DFT results

| compound | system | method | remark | d<sub>min</sub>(N_ads-W_surf) [angstrom] |
|---|---|---|---|---|
| NH<sub>2</sub> on pristine β-Mo<sub>2</sub>N-type tetragonal W<sub>2</sub>N(001) | molecular adsorption, coverage 0.68 nm⁻² | vdW-DF2 | the surface is metastable, as it has a lower form | 2.23 |